| Formula | Space group | System | Theory | Result |
|---|---|---|---|---|
| CuF6Sb | Fm-3m | substitutional Ti on the Sb site, 1/4 substitution | DFT (r2SCAN) | a-axis lattice constant 7.988 Å; mean dopant-site bond length (CN = 6) 1.900 Å; atomic volume change ΔΩ/Ω0 -2.867 % |
| TaGeTe4 | - | sheet | DFT (r2SCAN) | a-axis lattice constant 3.850 Å; unit-cell parameter b 10.94 Å; distance between the outermost atomic planes 7.223 Å |
| Ge3Si2Sn2 | P1 | - | DFT-PBEsol | a-axis lattice constant 4.144 Å; unit-cell parameter b 4.146 Å; length of lattice vector c 23.78 Å |
| Al2MgO4 | Cmcm | substitutional S on the O site (next to 2 Al and 2 Mg), 1/40 substitution | hybrid DFT (HSE06) | a-axis lattice constant 2.782 Å; unit-cell parameter b 9.209 Å; length of lattice vector c 9.508 Å; mean dopant-site bond length (CN = 4) 2.197 Å; atomic volume change ΔΩ/Ω0 2.517 % |
| ordered Cd0.4Zn0.6Te | R3m | - | DFT (r2SCAN) | a-axis lattice constant 4.439 Å; length of lattice vector c 54.78 Å |
| C5Si3W2 | Imm2 | - | DFT (r2SCAN) | a-axis lattice constant 3.164 Å; unit-cell parameter b 15.49 Å; length of lattice vector c 4.704 Å; ρ_calc 7.376 g/cm^3; average nearest-neighbor distance 1.924 Å; average distance from W to its 4 nearest neighbors 2.060 Å |
| RuTi3 | Immm | - | DFT (r2SCAN) | a-axis lattice constant 3.099 Å; unit-cell parameter b 4.484 Å; length of lattice vector c 9.024 Å; ρ_calc 6.480 g/cm^3; average nearest-neighbor distance 2.613 Å; shortest interatomic distance 2.575 Å |
| CuMg3Y2 | R-3m | - | DFT (r2SCAN) | a-axis lattice constant 5.856 Å; length of lattice vector c 14.10 Å |